Simulation summary

| Formula | Space group | Case | Functional | Remark | Result |
|---|---|---|---|---|---|
| orthorhombic U-Ni-Al compound UNi$_{2}$Al$_{3}$ | Cmmm | neutral Ni on the U site, 36-atom cell | BEEF-vdW | - | density of states within about 0.4 eV of the Fermi energy 0.977 states/eV per atom; spin polarisation of the electronic states near the Fermi level 9.91 %; total spin moment per cell 2.049 μB; highest spin moment of any atom 2.070 μB |
| GdRu2B2 | Fddd | (010) surface, 8.9 Å film | PBEsol+SOC | - | magnetic moment per atom 1.39 μB/atom |
| monoclinic Cd$_{4}$HgSeTe$_{4}$ | Cm | (0 1 0) slab, 4.5 Å film | LDA | - | E$_{vac}$ − E$_{VBM}$ 5.48 eV |
| orthorhombic ordered CaGa$_{0.5}$Al$_{0.5}$ | Cmcm | neutral vacancy on the Al sublattice, 32-atom cell | PBEsol | - | density of states within about 0.4 eV of the Fermi energy 0.625 states/eV per atom |
| tetragonal Ti-Au-Zn compound TiAu$_{3}$Zn$_{2}$ | P4/mmm | - | PBEsol+DMFT | - | calculated E$_{g}$ 0.00 eV |
| hexagonal tungsten molybdenum tin sulfide WMo$_{2}$SnS$_{8}$ | P$\bar{6}$m2 | Br-on-S substitution (site 1 of 4), 1 in 24 | MACE-MPA-0 (machine-learned potential) | doubtful: it includes the strain energy of another functional's geometry | energy of substitution 0.90 eV |
| Ti4AgZn | P4/mmm | (110) surface, 8.3 Å film | r²SCAN+SOC | - | vacuum work function 4.20 eV |
| In$_{4}$S$_{5}$Br | - | 2D form, far pair | TM | doubtful | E$_{vac}$ − E$_{VBM}$ 4.42 eV |